Simulation summary

formula, symmetry, system, method, remark, result
aqueous [PH(O)2-OPH(O)2]²⁻, -, before any attack on the bond shown by the dash, ωB97M-V/SMD//B3LYP-D4, continuum solvation is poor at so high a charge, WBI of the P–O bond to the leaving group 0.65; intrinsic atomic orbital partial charge on the central phosphorus atom 1.95 e; IAO charge on the leaving O -0.99 e; E(HOMO) -10.160 eV; E_LUMO (possibly a diffuse state) 1.284 eV
dissociative attachment process e + SiBr₂I → Br + SiBrI⁻ in the gas phase, -, -, PBE0-D3(BJ)//ωB97X-D3(BJ), not checked against measurements, thermodynamic threshold (T = 0 K) 0.70 eV
zinc-blende Ge₀.₅Si₀.₅, "F-43m, No. 216", "In substituting for Si, ordered model, q = -1, n_def = 1×10²⁰ cm⁻³, T = 300 K, BTE-RTA without phonon-carrier scattering", PBEsol (partly with r2SCAN force constants) + T-matrix and Boltzmann transport, "the same calculation in r2SCAN missed its lab check on dopants that give free carriers; the real, disordered material conducts heat much less well", phonon frequency at 50% cumulative lattice thermal conductivity 1.3 THz; phonon MFP at 50% thermal conductivity accumulation 510 nm
amorphous In-Ga-Zn oxide (In:Ga:Zn = 2:1:2), -, "O atom (bonded to 1 In and 3 Zn; 3.97 Å from the defect) at interstitial H (charge -1; as H on metal; nearest metals Zn at 1.5 Å, Zn at 1.9 Å, Zn at 2.3 Å, In at 2.7 Å and Zn at 3.3 Å)", r2SCAN, such values missed their lab check; a learned potential made the glass; usually not the lowest form at this charge; includes a lasting rearrangement of the glass, ¹⁷O quadrupole coupling C_Q (eQV_zz/h) 2.35 MHz; EFG asymmetry parameter η 0.61
formation of MoH(CH₃)(CO)₅ from Mo(CO)₅ and CH₄ by gas-phase oxidative addition, -, -, ωB97M-V//ωB97X-D3(BJ), this method missed its lab check on activation energies, singlet TS enthalpy relative to isolated reactants (T = 298 K) 94.1 kJ/mol
Ru(0001)-(2×2) with 0.25 ML of O in hcp sites, -, "surface Ru atom (bonded to O and 9 Ru, and to O of the adsorbate; 1.1 Å below the adsorbate-free surface's top heavy atom; one of 2 alike) beside intact adsorbed O2, surface coverage 0.99 nm⁻²", r2SCAN on r2SCAN+rVV10 geometries, "at best metastable, as a reacted form is lower", "atoms-in-molecules (AIM) charge on Ru in the ground state 0.41 e; Bader charge on Ru in the core-hole state, including the charge of the hole 0.09 e"
restructured amorphous Si₃N₄ surface bearing NH₂ and NH following uptake of 3.4 HCl per nm², -, 1.16 nm² surface cell, r2SCAN+rVV10, "a rebuilt layer, which a real surface needn't reach; one patch of a glass that a learned potential made", "mean net Bader charge before modification, lifted surface N atoms bonded to 1 added H atoms -2.40 e; average Bader atomic charge after the modification, for lifted surface N bonded to 1 of the added H -2.08 e; ⟨d(N–Si)⟩ before modification (unbroken back bonds, lifted surface N bound to 1 added H) 1.721 Å; d_avg of uncleaved nitrogen–silicon back bonds once the surface is modified (lifted surface N carrying 1 added H) 1.684 Å"
a-Ta₂O₅ with an OH site density of 4.7 sites/nm², -, "reaction C6H6N* + H2O → aniline + OH* at a full inhibitor layer of aniline (bound by aniline + OH* → C6H6N* + H2O; 3.9 per nm²), 1.27 nm² supercell", HSE06-D3(BJ)//r2SCAN+rVV10, r2SCAN+rVV10 missed its lab check on layers' densities and losses; one patch of a glass that a learned potential made; the slab has a lower form, "energy barrier with respect to the adsorbed state 0.58 eV; ΔETS (vs. separated reactants) -0.20 eV; reaction energy with the products still adsorbed, referenced to the separated reactants -1.22 eV; ΔE_rxn (separated reactants → separated products) 0.24 eV; product desorption energy 1.45 eV"
hexagonal lanthanum(III) oxide, "P-3m1, No. 164", "B substituting for O, Wyckoff 1a site, coordinated by 6 La and 6 O, mean neighbour distance 2.94 Å", r2SCAN, the spin is unsure, "local magnetic moment on the B atom in charge state +1, within its PAW sphere 0.48 μ_B; local magnetic moment on the B atom in charge state 0, within its PAW sphere 0.90 μ_B; local magnetic moment on the B atom in charge state -1, within its PAW sphere 0.56 μ_B; local magnetic moment on the B atom in charge state -2, within its PAW sphere 0.27 μ_B"
"hydroxylated monoclinic HfO2(-111), with 2.3 terminal OH and 2.3 bridging OH per nm²", -, "surface O atom (bonded to H and Hf, and to Hf of the adsorbate; donating an H bond to O; 0.3 Å above the adsorbate-free surface's top heavy atom) beside intact adsorbed HfCl4, coverage 0.76 per nm²", PBEsol ΔSCF on r2SCAN+rVV10 geometries, "its lab check passed, but had no case like this; partly dissociated, with a bond stretched by over 18%; at best metastable, as a reacted form is lower; a bond of the surface opens", "EB(O 1s) (adsorbate-free surface E_vac = 0, calibrated to one experimental line) 536.40 eV; ΔBE(O 1s) vs. the substrate peak 1.06 eV"
perovskite phase of SrTiO₃, -, Cc phase under +1% (110) epitaxial strain, PBEsol, not checked against measurements, "E(strained) − E(stress-free) 10.1 meV per formula unit; average biaxial stress (+ tensile, − compressive) 2.9 GPa"
Cl/Si(100)-(2×1) with Cl-Si-Si-Cl dimers, -, "etch step (*Si)2(*SiCl)SiCl → the surface without it + SiCl2(g) (SiCl2 leaving, with its neighbour's Cl; biaxially strained by -2%), 1.14 nm² surface cell", rev-vdW-DF2//r2SCAN+rVV10, not checked against measurements; for the first to leave a perfect terrace; the product is barely a minimum, "reaction energy (to the adsorbed products, before desorption) 3.97 eV"
a-InGaZnO₄ with an OH site density of 6.9 sites/nm², -, "reaction MoO2Cl2 → MoO2Cl* + Cl* at a full inhibitor layer of butanethiol (bound by BuSH + OH* → C4H9S* + H2O; 5.2 per nm²), less one molecule per cell,, supercell area 1.16 nm², p_gas = 10 Pa", transition-state theory on r2SCAN+rVV10, "not checked against measurements; from a constrained structure, not a true saddle; one patch of a glass that a learned potential made; the product can fall back, so it assumes a further step that takes 1 s; the slab has a lower form; the top may be a constrained point on the way into the layer; with estimated vibrations", "common logarithm of the net per-site reaction rate in s⁻¹ at 250 °C, competition from other reactions ignored -3.1; common logarithm of the net per-site reaction rate in s⁻¹ at 400 °C, competition from other reactions ignored -5.3; common logarithm of the net per-site reaction rate in s⁻¹ at 550 °C, competition from other reactions ignored -6.7"
"m-ZrO₂ (110) slab in vacuum (P21/c, 10 cation layers)", -, without adsorbed species, r2SCAN+rVV10, not checked against measurements, surface energy per unit area (mean of both faces) 1.7 J/m^2; energy with respect to the bulk monoclinic (P21/c) phase 412.8 meV per cation; absolute difference in E_vac between the top and bottom surfaces 0.00 eV
fluorinated β-Ga₂O₃ (010) surface with an F coverage of 11.6 nm⁻², -, "reaction Ga* + F* + HI(g) → GaI* + HF(g) at a top Ga atom (originally bonded to 3 F and 2 O), 1.37 nm² surface cell", r2SCAN+rVV10, "not checked against measurements; the surface is metastable, as it has a lower form", reaction energy of the ligand's uptake -0.74 eV
freestanding MgO thin film with (110) surfaces and 10 cation layers derived from the Fm-3m rocksalt structure, -, "2×2 lateral supercell (A = 50 Å²), top and bottom surfaces each carrying 3 H₂O", r2SCAN on r2SCAN+rVV10 geometries, not checked against measurements, energy relative to the bulk rock salt (Fm-3m) phase and free H2O at 0 K 35.5 meV per cation
the gas-phase dissociative ionization e⁻ + HCNH → NH⁺ + CH + 2 e⁻, -, parent molecule: iminomethyl radical, ωB97M-V//ωB97X-D3(BJ), not checked against measurements; a ground state's spin is unsure, thermodynamic threshold (T = 0 K) 20.42 eV
interstitial molecular N₂ in amorphous indium gallium oxide (In:Ga = 1:1), -, "void-adjacent site where it sits as molecular N₂ in charge state 0, neither N bonded to a metal, EF at the CBM, relative to N₂ gas", r2SCAN, a learned potential made the glass; not checked against measurements; without dispersion; one site in one model, "defect formation energy, q = 0 1.78 eV"
"thermal ALD Rh on Rh(111), pulse sequence Rh(CH₂CHCH₂)(CO)₂ → O₂ → H₂", -, "doses: 10 Pa for 2 s then 100 Pa for 10 s then 100 Pa for 10 s, with 5 s purges", a mean-field microkinetic model on RPBE//rev-vdW-DF2 (worse than guessing on published processes), "this model missed its lab check; depends on steps whose barriers are unknown; the model has no sink for the precursor's carbon, so any that stays limits growth; self-limited growth, with solid C favoured", "net GPC (Rh, 100 °C) 2.1 atoms/nm²; net GPC (Rh, 200 °C) 3.9 atoms/nm²"
vdW bilayer of InSe with zero twist angle and AbbA BccB stacking, -, "P⊥ = 1 GPa, sites bottom → top, anions uppercase", r2SCAN+rVV10, not checked against measurements, "valence-band maximum (VBM) energy referenced to the upper vacuum level, at a fraction 0.19 of the path from Γ to K -5.867 eV; layer-resolved VBM weight (layer 1, numbered bottom to top) 50 %; layer-resolved VBM weight (layer 2, numbered bottom to top) 50 %; CBM energy at the Γ point referenced to the top-surface vacuum level -4.412 eV; layer 1 character of the conduction-band minimum (bottom layer = 1) 48 %; layer 2 character of the conduction-band minimum (bottom layer = 1) 52 %"
gas-phase reaction Ti(NMe2)3(NEt2) → TiH(NMe2)3 + EtN=CHMe, -, -, CCSD(T)//PBE0-D3(BJ), not checked against measurements, "reaction enthalpy change, ΔH_rxn (298 K) 173.7 kJ/mol"
"solid Sc(C8H16B)(C5HMe4)2 (C8H16B has SMILES [BH2-]1C2CCCC1CCC2, C5HMe4 has SMILES Cc1c(C)c(C)[cH-]c1C)", -, "type: molecular crystal, space group: P-1, Z (primitive): 4, model: ordered (actual crystal disordered)", rev-vdW-DF2, -, mean r(Sc–C) 2.471 Å; mean r(Sc–B) 2.577 Å; min. intermol. C-H dist. 2.53 Å; shortest intermolecular d(H···H) 2.07 Å; shortest intermolecular d(C···C) 3.39 Å
clean (110) surface of molybdenum, -, "reaction Mo(NtBu)2(NMe2)2 → Mo(NtBu)2(NMe2)* + NMe2* (Mo(NtBu)2(NMe2)2 = bis(tert-butylimido)bis(dimethylamido)molybdenum) at a full inhibitor layer of trimethoxy(propyl)silane (bound by Si(nPr)(OMe)3 → SiC5H13O2* + CH2O* + ½ H2; 2.0 per nm²), less one molecule per cell,, supercell area 1.54 nm², p_gas = 10 Pa", transition-state theory on rev-vdW-DF2//r2SCAN+rVV10, "not checked against measurements; from a constrained structure, not a true saddle; the inhibitors move aside, over an unknown barrier; the top may be a constrained point on the way into the layer; with estimated vibrations", "common logarithm of the net per-site reaction rate in s⁻¹ at 150 °C, competition from other reactions ignored -21.0; common logarithm of the net per-site reaction rate in s⁻¹ at 250 °C, competition from other reactions ignored -18.1; common logarithm of the net per-site reaction rate in s⁻¹ at 350 °C, competition from other reactions ignored -16.2"
free pair of neutral gallium and lead atoms, -, minimum-energy electronic state among those found, scalar-relativistic r2SCAN, -, energy of the highest occupied orbital at an internuclear distance of 0.8 Å -2.29 eV; energy of the highest occupied orbital at an internuclear distance of 0.9 Å -5.75 eV; energy of the highest occupied orbital at an internuclear distance of 1 Å -6.40 eV; energy of the highest occupied orbital at an internuclear distance of 1.1 Å -6.14 eV; energy of the highest occupied orbital at an internuclear distance of 1.2 Å -5.82 eV; energy of the highest occupied orbital at an internuclear distance of 1.3 Å -5.57 eV
the gas-phase abstraction RhH(CO)4 + OH → Rh(CO)4 + H2O, -, -, PW6B95-D3(BJ)//ωB97X-D3(BJ), the same calculation in ωB97M-V missed its lab check on transition metals' reaction enthalpies, enthalpy change from reactants to products at 298 K -213.6 kJ/mol
Ir, Fm-3m, Al on Ir's site at the intrinsic stacking fault on (111), r2SCAN, this method missed its lab check, Δγ per 1% of sites (dilute random solution estimate) -21.9 mJ/m²
"copper (111) surface, bare before adsorption, with 18.2 × 10¹⁴ F atoms/cm² adsorbed", -, 0.66 nm² surface cell, r2SCAN+rVV10, "a rebuilt layer, which a real surface needn't reach; this method missed its lab check on level shifts", "surface work function 6.46 eV; modification-induced work function change, ΔΦ 1.51 eV"
gaseous MoPhCl5⁺, -, "doublet, rearranged, cation of: pentachloro(phenyl)molybdenum", ωB97X-D3(BJ), -, shortest Mo–C distance 3.589 Å; shortest Mo–Cl distance 2.171 Å
wurtzite AlN with Mg on 16.7% of the cation sites and Ti on 16.7% of the cation sites, -, "(0001) film at -1% biaxial strain, one quasi-random Al32Mg8Ti8N48 cell", PBEsol, not checked against measurements, cell parameter a 3.161 Å; cell parameter c 5.054 Å
gas-phase electron-impact dissociative ionization e + MoF₂(NH₂) → MoF₂⁺ + NH₂ + 2e, -, -, ωB97M-V//ωB97X-D3(BJ), not checked against measurements, thermodynamic threshold (T = 0 K) 12.42 eV
tungsten silicide, "I4/mmm, No. 139", nitrogen displaced off-center from the tungsten lattice site, PBEsol + defect scattering theory, "not checked against measurements; only the initial slope, as a whole at.% may add far less", direction-averaged residual resistivity per atomic percent in the dilute limit 97.7 μΩ cm per at.%
an intermediate of the gas-phase ligand exchange TaF5 + AlI3 → TaF4I + AlFI2, -, "singlet, with both the old and the new bonds", PBE0-D3(BJ)//ωB97X-D3(BJ), not checked against measurements, relative enthalpy at 298 K (vs. separated reactants) -101.3 kJ/mol